Crystal & Symmetry & System & Functional & Remark & Electron work function [eV] \\
\hline
Al3Cr & - & (0001) surface slab, about 9 Å thick, with In for the outermost Al & HSE06 & doubtful & 3.93 \\
TaTi8(1 1 0) slab & I4/mmm & 6.1 Å film & r2SCAN & - & 4.04 \\
NbVMo3 & Cmcm & (001) surface, 8.8 Å film & PBEsol & - & 4.57 \\
SnRh3(1 1 1) slab & Pm-3m & 4.5 Å film & rev-vdW-DF2 & - & 4.87 \\
PtTi2 & - & (100) surface slab, about 8 Å thick & PBEsol & - & 3.82 \\
Al3Ag5(1 0 0) slab & C2/m & 4.6 Å film & r2SCAN+SOC & - & 4.22 \\
CoNb4As(1 0 1) slab & P4/mcc & 3.9 Å film & r2SCAN+rVV10 & - & 4.17 \\
AlAg4Au(1 0 0) slab & Cmmm & 7.8 Å film & r2SCAN & - & 4.38 \\
La2PtAl & R3m & (11-20) surface, 6.8 Å film & r2SCAN+rVV10 & - & 3.32 \\
MoScO2(10-10) slab & R-3m & 8.7 Å film & HSE06 & doubtful & 4.10 \\
CaMnAsH & P4/nmm & (100) surface, 3.8 Å film & PBEsol+SOC & - & 3.60 \\
InZnAuSc(1 1 0) slab & F-43m & 9.4 Å film & HSE06 & - & 4.24 \\
ordered ZrS1.75Se0.25 & - & Cl-on-S substitution (ClS) (site 3 of 3) in a sheet, 1 in 21 & r2SCAN & doubtful & 5.07 \\
BaCoNiP2 & - & (100) film, about 8 Å thick, with Ca for the outermost Ba & HSE06 & - & 4.15 \\
IrZr2P(0 0 1) slab & P21/m & 7.1 Å film & BEEF-vdW & - & 2.82 \\
Hf4SiP & P4/mcc & (101) surface, 4.0 Å film & MVS & - & 3.46 \\